DFT results

O atom transfer from adsorbed HCHO to the Si-terminated (112) surface of tetragonal MoSi2, leaving CH2* by optB88-vdW//rev-vdW-DF2 (remark: the same calculation in rev-vdW-DF2 missed its lab check; the surface itself rearranges) → activation energy (Ea) relative to the adsorbed reactant state 0.83 eV, TS energy vs. gas-phase reactant -0.99 eV
a-In–Ga–Zn–O with cation ratio In:Ga:Zn = 1:1:4, In atom (neighbours O at 2.09, 2.11, 2.24, 2.34 and 2.49 Å; nearest metal Zn at 2.94 Å; 1.93 Å from the defect) with the most spin in its sphere at an O vacancy (charge +1; the missing O was bonded to 1 In, 1 Ga and 1 Zn; nearest metals In at 1.9 Å, Zn at 2.2 Å, Ga at 2.8 Å, Zn at 3.1 Å and Zn at 3.3 Å) by r²SCAN (remark: not checked against measurements; a learned potential made the glass; it may ionize in a larger cell; this method's Ga and In couplings were 30 to 70% too small in two measured radicals; the isotropic part lacks core polarization; this form is never the stable one in HSE06) → isotropic hyperfine constant A_iso of ¹¹⁵In 3920 MHz, A_min(¹¹⁵In) (hyperfine principal value of smallest magnitude) 3863 MHz, intermediate-magnitude principal value of the ¹¹⁵In hyperfine tensor 3865 MHz, ¹¹⁵In HFCC (largest-magnitude principal component) 4031 MHz
hexagonal tungsten carbide [P-6m2], vacancy-mediated Si diffusion, C sublattice, paired with V_C, rich limits at the elemental references or the onset of spontaneous vacancy formation, other compounds not considered by RPBE on r2SCAN geometries (remark: the same calculation in r2SCAN missed its lab check; diffusion in real samples may be far faster) → Ea for diffusion, equilibrium cv, W-rich 5.09 eV, Ea for diffusion, equilibrium cv, C-rich 5.50 eV
decomposition of surface-bound CCO to surface-bound C2 and O on Mo(110) already carrying 10.7 O adatoms per nm², slab cell with a surface area of 1.12 nm² by harmonic transition-state theory on optB88-vdW//rev-vdW-DF2 (remark: the same calculation in rev-vdW-DF2 missed its lab check on clean surfaces' barriers; the layer rearranges into a higher form than its reference, and a lower one may exist; the layer has a lower arrangement that the search missed; the barrier may be too high, as the path starts above the reactants' lowest state) → log10 of the site-normalized backward rate constant in s⁻¹ at unit coverages, 300 °C -5.5
monoclinic Pd3Bi2S2 [C2/m], r²SCAN geometry, cell setting with c < b < a by r2SCAN + Boltzmann transport with a constant mean free path (remark: not checked against measurements) → transverse orbital magnetoresistance Δρ/ρ at Bλ = 100 T nm (averaged over three axes) 1.6 %, transverse orbital magnetoresistance Δρ/ρ at Bλ = 1000 T nm (averaged over three axes) 48 %, orbital Δρ/ρ (B ∥ I, three-axis average, Bℓ = 100 T nm) 0.79 %, orbital Δρ/ρ (B ∥ I, three-axis average, Bℓ = 1000 T nm) 16 %
ZnO in the B4 (wurtzite) structure, biaxially strained (+3%) (0001) film, coherent polarization reversal through the layered hexagonal phase by r2SCAN+rVV10 → transition-state volume per cation 22.05 Å^3, axial ratio c/a at the transition state 1.389, calculated VBM–CBM gap (at the transition state) 1.47 eV
Co + Br system (two neutral atoms in free space), lowest state identified, spin-unrestricted SCF by scalar-relativistic r2SCAN → net number of unpaired electrons at 0.25 Å 0.00, net number of unpaired electrons at 0.3 Å 0.00, net number of unpaired electrons at 0.35 Å 2, net number of unpaired electrons at 0.4 Å 2, net number of unpaired electrons at 0.45 Å 4, net number of unpaired electrons at 0.5 Å 0.00
H2O* + Cl* -> HCl* + OH* step on the Al-terminated Al3Ti(110) slab by harmonic transition-state theory on optB88-vdW//rev-vdW-DF2 (remark: the same calculation in rev-vdW-DF2 missed its lab check on barriers; a lower minimum lies just before the saddle) → log10 of the site-normalized forward rate constant in s⁻¹ at unit coverages, 200 °C 7.7, log10 of the site-normalized forward rate constant in s⁻¹ at unit coverages, 300 °C 8.4, log10 of the site-normalized forward rate constant in s⁻¹ at unit coverages, 400 °C 8.9
α-quartz SiO2 [P3221], Sb on Si's site, net spin 1 μB at charge 0 and 0 μB at charge -1, in a metastable form at charge 0 by DD-r2SCAN (remark: such barriers missed their lab check, and real ones can be far lower) → classical barrier for electron capture at charge state 0 (configuration-coordinate diagram) 1.83 eV, Marcus electron-capture barrier, q = 0 1.50 eV
near-interfacial V_O defect with one S atom added, a-HfO2 on a-InGa3Zn2O8, in the amorphous InGa3Zn2O8, 0.7 Å away from interface 1 by r²SCAN (remark: one site in one model; a metastable level in HSE06; the glass itself may hold the carrier; includes a wider rearrangement of the stack; the same calculation in HSE06 missed its lab check) → +1/0 trap level above the valence band edge of amorphous InGa3Zn2O8 0.81 eV
low-density amorphous structure of InGaZnO4 at 5.53 grams per cubic centimetre, Zn atom (neighbours O at 1.87, 1.95 and 2.19 Å; H at 1.69 Å; nearest metal Ga at 2.91 Å; 1.69 Å from the defect) at an O vacancy holding one H (charge -1; as H on metal; the missing O was bonded to 1 Ga and 3 Zn; nearest metals Zn at 2.0 Å, Ga at 2.2 Å, Zn at 2.5 Å, Zn at 2.5 Å and Zn at 2.7 Å) by r²SCAN (remark: not checked against measurements; a learned potential made the glass; it may ionize in a larger cell; metals trap two of the electrons, and in HSE06 such forms are almost never as stable as charge +1; without the cell's charged background, about 0.2 eV higher per unit of positive charge; with the core hole its sign may differ) → initial-state Zn 1s core-level shift (CLS) from the mean Zn binding energy in the defect-free film 0.83 eV, defect-induced initial-state shift in the Zn 1s binding energy of the same atom 0.39 eV
gaseous MoO2Cl2(NHMe2), name: dichloro(dimethylamine)dioxomolybdenum by r2SCAN-D4//ωB97X-D3(BJ) (remark: not checked against measurements) → VIE 10.16 eV, ionization energy (adiabatic, cation in loosely held pieces) 8.27 eV, VEA 1.36 eV, adiabatic EA 2.00 eV, VDE of the anion 2.24 eV
amorphous-state AlOF, reaction Al(NMe2)* + F* + HNMe2(g) → Al(NMe2)2* + HF(g) at a top Al atom (originally bonded to 4 F and 2 O), reconstructed surface, 1.39 nm² cell by rev-vdW-DF2//r2SCAN+rVV10 (remark: not checked against measurements; one site of one small amorphous model) → ΔE_uptake of the ligand 0.76 eV
w-ZnO with 50% Mg on the cation sublattice, ordered as complete columns parallel to c, stress-free Zn24Mg24O48 supercell, lowest-barrier unconstrained polarization reversal pathway found in 48 f.u. by LDA (remark: not checked against measurements; its saddle is one of uniform reversal) → barrier height for polarization switching 38.5 meV per formula unit
SF4 adsorbed on fluorinated α-Al2O3(0001), with 15.3 bridging F per nm², coverage 0.73 per nm², intact by rev-vdW-DF2//r2SCAN+rVV10 (remark: not checked against measurements) → energy of adsorption, negative when adsorption is favorable -0.21 eV
CH3CH2CHCH2* on Ir(111) by RPBE//rev-vdW-DF2 (remark: the same calculation in rev-vdW-DF2 missed its lab check) → Ead (negative = bound) -0.35 eV, formation energy with CH4(g) and H2(g) as reference states 3.48 eV
oxygen interstitial (O_i) in a-In-Ga-Zn-O with In:Ga:Zn = 4:1:1, at a site where it rests at charge 0 as a peroxide ion, with O bonded to In at 2.12 Å, Ga at 2.18 Å, and O bonded to Zn at 1.97 Å, In at 2.12 Å by r²SCAN (remark: a learned potential made the glass; not checked against measurements, and a related check on crystals missed; a single hole may be bound too weakly; one site in one model; includes a lasting rearrangement of the glass; a lower form of another sort isn't counted) → (1−/0) CTL below the CBM 0.78 eV, (2−/1−) CTL below the CBM 1.13 eV, (1−/0) CTL above the VBM 0.38 eV, (2−/1−) CTL above the VBM 0.03 eV
4H-SiC (space group P6₃mc) in which Sb replaces 6.25% of the C atoms (3.0×10²¹ cm⁻³), periodically repeated neutral dopants, h site coordinated by 4 Si, r2SCAN lattice constants of the pristine host, site symmetry 3m, no SOC by r²SCAN (remark: not checked against measurements; another form is close in energy, and other methods may prefer it; the valence band edge is ill-defined) → calculated mean energy of the second-lowest minority-spin impurity band in the gap (above the valence band edge) 1.05 eV, calculated bottom of the second-lowest minority-spin impurity band in the gap (above the valence band edge) 0.020 eV, calculated top of the second-lowest minority-spin impurity band in the gap (above the valence band edge) 1.85 eV, filling of the second-lowest minority-spin impurity band in the gap 98 %, share on Sb of the second-lowest minority-spin impurity band in the gap 44 %, fraction of the second-lowest minority-spin in-gap impurity band localized on the neighbors of Sb 20 %
NH2/NH-terminated amorphous Si3N4 (4.3 NH2/nm², 4.3 NH/nm²), reaction N-H* + Hf(MeCp)2Me(OMe) → N-Hf(MeCp)2(OMe)* + CH4 (Hf(MeCp)2Me(OMe) = methoxo(methyl)bis(methylcyclopentadienyl)hafnium) at a full inhibitor layer of acetylacetone (enol) (bound by Hacac + NH2* → C5H7O2* + NH3; 3.4 per nm²), 1.16 nm² slab cell, gas phase at 10 Pa by transition-state theory on r2SCAN+rVV10 (remark: not checked against measurements; from a constrained structure, not a true saddle; its edge-sharing tetrahedra may be unusually reactive; one patch of a glass that a learned potential made; the slab has a lower form; with estimated vibrations) → log10(ν / s⁻¹) of the reaction out of the adsorbed state at 250 °C 10.2, log10 of the rate constant from the adsorbed state in s⁻¹ at 250 °C -64.2
clean Ru(0001), reaction Hf(OtBu)4 → C16H35HfO4* + H* (by C-H scission; Hf(OtBu)4 = tetrakis(tert-butoxo)hafnium) at a full inhibitor layer of ethanol (bound by EtOH → C2H5O* + ½ H2; 5.7 per nm²), less one molecule per cell,, 1.57 nm² slab cell, gas phase at 10 Pa by transition-state theory on r2SCAN+rVV10 (remark: not checked against measurements; an unconfirmed saddle; assumes that the H is carried off; the inhibitors move aside, over an unknown barrier; with estimated vibrations) → lg(r_net / s⁻¹) per site, competing pathways excluded, T = 150 °C -5.0, lg(r_net / s⁻¹) per site, competing pathways excluded, T = 250 °C -5.2, lg(r_net / s⁻¹) per site, competing pathways excluded, T = 350 °C -5.2
O vacancy with added H near the interface of orthorhombic Hf0.5Zr0.5O2(100) on amorphous SiO2, offset 0.7 Å from interface no. 1 toward the interior of the orthorhombic Hf0.5Zr0.5O2 by HISS (remark: one site in one model; the passivant doesn't stay bonded at the defect; includes a wider rearrangement of the stack; its depth differs with its charge; the same calculation in HSE06 missed its lab check) → thermodynamic transition level (+3/+1) with respect to the valence band maximum of orthorhombic Hf0.5Zr0.5O2 4.10 eV
Pt(MeCp)Me3 adsorbed on AlN(0001), with NH2 on three in four of the top Al atoms and NH3 on the rest, associative (non-dissociative) adsorption at 1.00 nm⁻² by r2SCAN+rVV10 (remark: the slab has an unscreened polarization field) → adsorbate net charge from Bader analysis -0.01 e, vacuum level shift ΔE_vac due to adsorption -0.07 eV
Si–Si bond oxidation in Si(OH)3-SiH2OH (Si cluster model) by aqueous HO2⁻, 3 additional explicit water molecules, 1 M etchant, stepwise oxidation by PBE0-D3(BJ)/SMD//B3LYP-D4 (remark: this method missed its lab check) → G(reactant complex) − G(separated reactants) at 25 °C -21.3 kJ mol⁻¹, Gibbs free energy change from the isolated reactants to the first intermediate, in which the bond remains intact, at 25 °C -8.6 kJ mol⁻¹, Gibbs energy of the second transition state relative to the separated reactants (Si-O forms and Si-O breaks, 25 °C) 11.1 kJ/mol, ΔG(IM2) relative to isolated reactants (adduct, T = 25 °C) -2.8 kJ mol⁻¹, Gibbs energy of the third transition state relative to the separated reactants (Si-O forms, Si-Si breaks, O-O breaks and H transfer, 25 °C) 8.4 kJ/mol, relative Gibbs energy of the post-reaction complex (25 °C, separated reactants as zero) -583.2 kJ mol⁻¹
amorphous InZnO_x (In/Zn = 5/1), In atom (bonded to 5 O; 3.69 Å from the defect) at an O vacancy (charge +2; the missing O was bonded to 1 In and 2 Zn; nearest metals In at 2.4 Å, Zn at 2.4 Å, Zn at 2.7 Å, In at 3.6 Å and In at 3.7 Å) by r²SCAN (remark: such values missed their lab check, which had only other elements; a learned potential made the glass) → ¹¹⁵In quadrupolar coupling constant C_Q 179 MHz, quadrupolar asymmetry 0.65